First-principles data

NaAgCO3 (C2/c)
functional: r²SCAN
electron density of states mass: 1.8 m_e
effective density of conduction states at 300 K: 6e+19 per cm³
distance to the next conduction band: 0.61 eV
hole mass: 2.0 m_e
hole density of states mass: 3.3 m_e
effective density of valence states at 300 K: 1.5e+20 per cm³

V2MoIn (P4/mmm)
functional: r²SCAN
plasma frequency: 1.88 eV
rms Fermi velocity: 2.55 ×10⁵ m/s
resistivity times mean free path: 41.1 ×10⁻¹⁶ Ω m²
lowest plasma frequency: 1.32 eV
highest plasma frequency: 2.10 eV
resistivity times mean free path along best axis: 33.5 ×10⁻¹⁶ Ω m²

ThNi2 (P6/mmm)
functional: r²SCAN
mean Bader basin volume (Th): 22.0 Å³
mean Bader basin volume (Ni): 16.2 Å³

Sr3Cu4 (Cmcm)
functional: r²SCAN
volume: 24.2 Å³ per atom

Mg4In2Sn3 (P-1)
functional: r²SCAN
elastic constant (C45): -0.2 GPa
elastic constant (C46): 0.2 GPa
elastic constant (C56): 1.3 GPa

C5H4MgN2O5 (P21)
functional: r²SCAN+rVV10
electron mass (at 6° from [10−1]): 4.4 m_e
electron mass (at 4° from [101]): 12 m_e
electron mass (along b): 23 m_e

Ti4AlC2Se (P-6m2)
functional: r²SCAN
permittivity at 633 nm (ε1): 4.0
permittivity at 633 nm (ε2): 17

SrAsF5 (Pbcm)
functional: r²SCAN+SOC
valence spin splitting: 0.00 meV
valence spin splitting coefficient α: 0.00 eV Å
conduction spin splitting: 0.00 meV
conduction spin splitting coefficient α: 0.00 eV Å